{"compound": "FeCo8", "space_group": "I4/mmm, tetragonal", "system": "dilute Os impurity", "method": "r2SCAN meta-GGA", "heat of solution of Os [eV]": 0.49, "heat of solution of Os at saturation [eV]": 0.49, "change of volume by one atom of Os [Å³]": 4.1}
{"compound": "La3Ir2", "space_group": "R-3, rhombohedral", "system": "dilute Os impurity", "method": "r2SCAN meta-GGA", "heat of solution of Os [eV]": 0.49, "heat of solution of Os at saturation [eV]": 0.49, "change of volume by one atom of Os [Å³]": -3.3, "binding energy of Os with a vacancy [eV]": -0.09}
{"compound": "beta-ZrSi", "space_group": "Cmcm, orthorhombic", "system": "dilute Os impurity", "method": "r2SCAN meta-GGA", "heat of solution of Os [eV]": 0.38, "heat of solution of Os at saturation [eV]": 1.14, "change of volume by one atom of Os [Å³]": 7.3, "binding energy of Os with a vacancy [eV]": -0.46}
{"compound": "Hf5ZrN5", "space_group": "C2/m, monoclinic", "system": "dilute Os impurity", "method": "r2SCAN meta-GGA", "heat of solution of Os [eV]": 2.85, "heat of solution of Os at saturation [eV]": 4.03, "change of volume by one atom of Os [Å³]": -5.6}
{"compound": "Hf2Ti2N3", "space_group": "C2/m, monoclinic", "system": "dilute Os impurity", "method": "r2SCAN meta-GGA", "heat of solution of Os [eV]": 2.71, "heat of solution of Os at saturation [eV]": 3.80, "change of volume by one atom of Os [Å³]": -1.9}
{"compound": "Sc2C", "space_group": "P-3m1, trigonal", "system": "dilute Os impurity", "method": "r2SCAN meta-GGA", "heat of solution of Os [eV]": 1.15, "heat of solution of Os at saturation [eV]": 2.16, "change of volume by one atom of Os [Å³]": 12.0, "binding energy of Os with a vacancy [eV]": 0.17}
{"compound": "W2N", "space_group": "P6_3/mmc, hexagonal", "system": "dilute Os impurity", "method": "r2SCAN meta-GGA", "heat of solution of Os [eV]": 0.43, "heat of solution of Os at saturation [eV]": 0.49, "change of volume by one atom of Os [Å³]": -0.7}
{"compound": "Zr7In3N2", "space_group": "Cmmm, orthorhombic", "system": "dilute Os impurity", "method": "r2SCAN meta-GGA", "heat of solution of Os [eV]": -0.72, "heat of solution of Os at saturation [eV]": 0.33, "change of volume by one atom of Os [Å³]": -4.9}
{"compound": "Hf3CN2", "space_group": "Immm, orthorhombic", "system": "dilute Os impurity", "method": "r2SCAN meta-GGA", "heat of solution of Os [eV]": 3.22, "heat of solution of Os at saturation [eV]": 3.22, "change of volume by one atom of Os [Å³]": -3.7}